Calculated properties

the gas-phase dissociative ionization e⁻ + In(NH2)(NHtBu)2 → In(NH2)(NHtBu) + NHtBu⁺ (rearranged) + 2 e⁻; r2SCAN-D4//ωB97X-D3(BJ) (remark: not checked against measurements); thermochemical threshold E$_{th}$(0 K) 7.53 eV
C_O-F complex near the a-Al$_2$O$_3$/a-InGaZnO$_4$ interface, depth in a-InGaZnO$_4$ = 2.8 Å, relative to interface 1; HSE06 hybrid DFT (remark: one site in one model); net magnetic moment (spin only) in charge state +5 0.00 Bohr magnetons
beta-Ga$_2$O$_3$, Ca$_{\mathrm{Ga}}$–Ti$_{\mathrm{Ga}}$ pair, charge 0, on the Ga site with 6 O at 1.94 to 2.07 Å, atom: O with 1 Ti at 1.81 Å, 1 Ga at 1.85 Å and 1 Ca at 2.26 Å, 1.8 Å from the defect; r2SCAN meta-GGA; ground-state q$_{Bader}$(O) -1.21 e; Δq$_{Bader}$(O) relative to the pristine bulk 0.09 e
splitting of adsorbed dimethyl(cyclopentadienyl)aluminium into methyl(cyclopentadienyl)aluminium and CH$_3$, all adsorbed, on the mixed Al/Ru termination of RuAl(110); harmonic transition-state theory on RPBE//rev-vdW-DF2 (remark: an adsorbate's ring lies on the surface, and has nearly left its metal; no saddle was found on the path); log₁₀ of the forward rate constant k$_f$ (s⁻¹) at 200 °C 13.0; log₁₀ of the forward rate constant k$_f$ (s⁻¹) at 300 °C 13.1; log₁₀ of the forward rate constant k$_f$ (s⁻¹) at 400 °C 13.1; base-10 logarithm of the per-site reverse rate constant in s⁻¹ at 300 °C and unit coverages 11.2
gas-phase ion-pair formation e⁻ + Zr(NMe2)3(OSiH3) → Zr(NMe2)2(OSiH3)⁺ + NMe2⁻ + e⁻; ωB97M-V//ωB97X-D3(BJ) (remark: not checked against measurements); thermochemical threshold E$_{th}$(0 K) 8.92 eV
AlN(10$\bar{1}$0) slab with each top Al terminated by a single NH$_2$ and each top N by a single H, C atom (in C5H5Mg; bonded to H and 2 C; one of 2 alike) of the adsorbed product of the step N-H* + MgCp2 → N-Mg(C5H5)* + CpH, adsorbate coverage of 1.08 per nm²; PBEsol ΔSCF on r2SCAN+rVV10 geometries (remark: its lab check passed, but had no case like this; the product may have lower forms); C 1s core-level binding energy (CLBE, from the surface's pre-adsorption vacuum level, aligned to one measured peak) 288.37 eV
Ir(111), with a quarter layer of O in fcc hollows (2×2), C atom (bonded to 3 H and N) of intact adsorbed HNEtMe, coverage 0.98 per nm²; r2SCAN ΔSCF on r2SCAN+rVV10 geometries (remark: not checked against measurements); core-level C 1s binding-energy shift (relative to C bonded to 3 H and N in gaseous HNEtMe, after adding the adsorbate-free surface's work function) -0.43 eV; initial-state part of the C 1s shift (relative to C bonded to 3 H and N in gaseous HNEtMe, after adding the adsorbate-free surface's work function) 1.77 eV; final-state (screening) part of the C 1s shift (relative to C bonded to 3 H and N in gaseous HNEtMe, after adding the adsorbate-free surface's work function) -2.20 eV
amorphous mixed oxide of indium, gallium and zinc in the atomic proportions 1:1:2, Ga atom (neighbours O at 1.83, 1.85, 1.88 and 1.91 Å; nearest metal Zn at 3.17 Å; 4.55 Å from the defect) at an O vacancy holding one H (charge 0; as H on metal; the missing O was bonded to 2 Ga and 1 Zn; nearest metals Ga at 1.5 Å, Zn at 2.0 Å, In at 3.0 Å, Zn at 3.2 Å and Zn at 3.3 Å); HSE06 on r2SCAN geometries (remark: not checked against measurements; a learned potential made the glass; this method's Ga and In couplings were 30 to 70% too small in two measured radicals; the isotropic part lacks core polarization; this form is never the stable one in HSE06); a$_{iso}$ for ⁶⁹Ga 115 MHz; principal value of A(⁶⁹Ga) with the smallest magnitude 111 MHz; intermediate-magnitude principal value of the ⁶⁹Ga hyperfine tensor 111 MHz; ⁶⁹Ga hyperfine coupling A$_{zz}$ (largest-magnitude principal value) 123 MHz
baddeleyite-type HfO$_2$, N$_{\mathrm{O}}$–Nb$_{\mathrm{Hf}}$ pair, charge -1, spin 1/2, on the O site with 4 Hf at a mean 2.20 Å, about C1 symmetry, nucleus: O with 3 Hf at 2.14 to 2.21 Å and 1 Nb at 2.19 Å, 2.19 Å from the atom with the most spin; DD-PBE0 on HSE06 geometries; isotropic ¹⁷O HFCC 0.68 MHz; electron–nuclear dipolar coupling constant T for ¹⁷O (A∥ = A$_{iso}$ + 2T) -4.35 MHz; nuclear quadrupole coupling constant of ¹⁷O -1.36 MHz; atomic spin population (Voronoi partitioning) 0.037 electrons
a-InZnO (In:Zn = 2:1), O atom (bonded to 2 In and 2 Zn; 3.89 Å from the defect) at an O vacancy (charge +2; the missing O was bonded to 4 In; nearest metals In at 2.4 Å, In at 2.4 Å, In at 2.7 Å, In at 2.9 Å and Zn at 3.6 Å); r2SCAN meta-GGA (remark: such values missed their lab check; a learned potential made the glass); NQCC C_Q for ¹⁷O -2.33 MHz; electric field gradient asymmetry parameter 0.44
Ge, S$_{\mathrm{Ge}}$–Si$_{\mathrm{Ge}}$ pair, at the measured lattice, charge +1, spin 1/2, about Cs symmetry, nucleus: Ge with 4 Ge at 2.44 to 2.45 Å, 3.92 Å from the atom with the most spin, mean of 2 alike; DD-PBE0 on HSE06 geometries (remark: the isotropic part lacks core polarization); isotropic ⁷³Ge hyperfine constant -16.7 MHz; ⁷³Ge axial hyperfine parameter b (defined by A∥ = a + 2b) -1.26 MHz
reaction Ni(CH2CHCH2)(Cp)* → Ni(CH2CHCH)(Cp)* + H* on Ni-terminated δ-Ni2Si(100) (axes b < a < c) precovered with 5.7 CH3 per nm², surface cell area 1.05 nm²; harmonic transition-state theory on RPBE//rev-vdW-DF2 (remark: the layer rearranges into a higher form than its reference, and a lower one may exist; may be too fast, as any rise to the separated fragments isn't counted; the reactant is unbound in this method, so this means little); log₁₀ of the forward rate constant k$_f$ (s⁻¹) at 200 °C -4.5; log₁₀ of the forward rate constant k$_f$ (s⁻¹) at 300 °C -1.6; log₁₀ of the forward rate constant k$_f$ (s⁻¹) at 400 °C 0.5
reaction Ni(dmap)2* → Ni(CH3N(CH3)CHCH(CH3)O)(dmap)* + H* on Ni/Si-terminated NiSi(111) precovered with 5.2 Cl per nm², 1.54 nm² cell, dmap: 1-dimethylamino-2-propoxide; RPBE//rev-vdW-DF2 (remark: the layer rearranges into a higher form than its reference, and a lower one may exist; the search may have missed a lower arrangement of the layer; the reactant is unbound in this method, so this means little); reaction barrier measured from the adsorbed reactant 1.37 eV
initially bare Ag(111), after adsorbing 20.8 O per nm², 0.86 nm² cell; r2SCAN+rVV10 (remark: a rebuilt layer, which a real surface needn't reach; from a provisional projection; the slab may be too thin); average ICOHP of the O-Ag bonds for added O coordinated to 4 Ag -1.88 eV; avg. O-Ag bond order from ICOBI, added O on 4 Ag 0.29
a-HfO$_2$/a-InGaZn$_4$O$_7$ stack, O atom (bonded to 3 Zn at 1.94 to 2.08 Å and 1 In at 2.21 Å; 4.9 Å from the defect's centre; 3.3 Å into the amorphous InGaZn4O7 from the interface) at an O vacancy with added N (charge +2; spin moment 1 μB; 0.6 Å into the amorphous HfO2 from the interface) in a stack; r2SCAN ΔSCF on HSE06 geometries (remark: atoms' shifts narrowly missed their lab check; one small model of the interface; the mean of any spin-split line; includes a wider rearrangement of the stack); O 1s binding energy shift relative to the average inside the defect-free amorphous InGaZn$_4$O$_7$ 0.32 eV
HfZrO4 (space group Cmmm), interstitial Li, in the growth that favours it most, with chemical potentials relative to the elements of -0.61 eV for Li; r2SCAN with HSE06 band edges (remark: a lower state may be missing; the host itself is unstable; the chemical potentials are unsure; not checked against measurements); formation energy at the VBM for charge state +1 -3.83 eV; formation energy ΔE$_f$ with the Fermi level at the center of the bandgap -1.18 eV
Ta_W defect in freestanding single-layer 2H-WS$_2$ at +2% biaxial strain; rev-vdW-DF2 (remark: a lower bound, as the guest's own compounds aren't counted; not checked against measurements); E$_{form}$ of the neutral defect, W-rich, Ta reference: bcc bulk -0.71 eV; E$_{form}$ of the neutral defect, S-rich, Ta reference: bcc bulk -3.16 eV
($\bar{1}$11) face of bare monoclinic ZrO$_2$, ordered monolayer of the thiol C11H25NS (R-SH → RS* + H*, R = 11-aminoundecyl, H* on a surface anion), areal density 4.51 nm⁻², 2-molecule supercell; BEEF-vdW on rev-vdW-DF2 geometries (remark: this kind of calculation missed its lab check; such changes were mostly too negative; protons moved, so the layer isn't quite the equation's product); ΔWF upon coating (vacuum-level offset, band bending not included) -0.25 eV
Ni, vacancy-assisted diffusion of substitutional Zr on Ni sites, path: the lowest for long-range travel; RPBE (remark: this method missed its lab check); pressure derivative of the migration barrier, dE_m/dP 2.5 Å³; biaxial strain sensitivity of the activation energy for migration, (111) plane, tension positive, signed minimum over orientations -56 meV/%; maximum ∂E$_m$/∂ε$_{biax}$ over orientations, (111) plane, tensile strain positive -24 meV/%; lowest (signed) strain coefficient of the migration energy among orientations, under uniaxial tension along [100] -84 meV/%; highest change in migration barrier per unit tensile strain over all orientations, uniaxial stress along [100] 55 meV/%
Si_Al substitutional defect at the coincidence interface between RuAl(110) and O-terminated SiO$_2$(0001) (α-quartz), 1 solute per 1.26 nm², 10:6 surface unit cell match, twist angle 0°, SiO$_2$ strain 1.1% and -1%; RPBE (remark: not checked against measurements; an idealized interface, with no sites tried inside the SiO2; the partner has distorted; the host has moments that may be an artifact; the interface was relaxed in a higher electronic state); E$_{seg}$ at the most stable segregation site, relative to a substitutional site in bulk RuAl (negative if bound) -0.05 eV
formation of RuH(C$_6$H$_6$)(PH$_2$) from Ru(C$_6$H$_6$) and PH$_3$ by gas-phase oxidative addition; CCSD(T)//ωB97X-D3(BJ) (ωB97X-V for some structures) (remark: the same calculation in ωB97M-V missed its lab check on activation energies; its basis overbinds saddles with such heavy atoms, so the barrier is probably too low); enthalpy of the singlet transition state relative to the separated reactants at 298 K -132.2 kJ mol⁻¹
interstitially incorporated H close to where an amorphous Al$_2$O$_3$ film meets a single layer of MoS$_2$, interface 2, 0.4 Å deep in monolayer MoS$_2$, binds 1 O when in charge state +1 and 1 Al when in charge state -1; HSE06+D3(BJ) (remark: one site in one model; a metastable level; not converged with the cell's size; its depth differs with its charge; this method missed its lab check; includes rebonding); vertical charge transition level (0 → -1, at the charge-0 geometry) above the valence band edge of monolayer MoS$_2$ 2.10 eV; relaxation energy after the vertical transition from charge 0 to -1 1.62 eV; 1D configuration coordinate offset ΔQ, charge states 0/-1 11.0 amu^½ Å
beta-Si$_3$N$_4$, Zn$_{\mathrm{Si}}$, neutral charge state, spin moment 2 μ$_B$, defect density 1×10²⁰ cm⁻³; r2SCAN + T-matrix and Boltzmann transport (remark: this method missed its lab check; leaves out scattering by the defect's spin or reorientation; this method makes the pure crystal's conductivity far too high; the force constants are rough; sensitive to a small gap between the defect's levels); mean phonon relaxation rate due to defect scattering at 2 THz 3.4 ns⁻¹; mean phonon relaxation rate due to defect scattering at 3 THz 68 ns⁻¹; mean phonon relaxation rate due to defect scattering at 4 THz 240 ns⁻¹; mean phonon relaxation rate due to defect scattering at 6 THz 220 ns⁻¹; mean phonon relaxation rate due to defect scattering at 8 THz 210 ns⁻¹; mean phonon relaxation rate due to defect scattering at 12 THz 170 ns⁻¹
the gas-phase oxidative addition RhCl(CO)2 + H2S → RhH(SH)Cl(CO)2; ωB97M-V//ωB97X-D3(BJ); Eckart tunneling coefficient of the highest-lying transition state at 100 °C 1; Eckart tunneling coefficient of the highest-lying transition state at 200 °C 1; Eckart tunneling coefficient of the highest-lying transition state at 300 °C 1; Eckart tunneling coefficient of the highest-lying transition state at 400 °C 1